Calculated properties

PbHg5SeTe5 in P3m1 by MACE-MPA-0 (machine-learned potential) -> mean atomic volume 38 Å³ per atom
In2SeS in P63mc by PET-MAD-S 1.6+D3(BJ) (machine-learned potential) -> mean atomic volume 28 Å³ per atom
GeCO4 in C2, at 7.5 GPa by PBE -> mean atomic volume 12 Å³ per atom
VMoS$_{5}$ in #107, pressure: 2 GPa by PBE -> mean atomic volume 29 Å³ per atom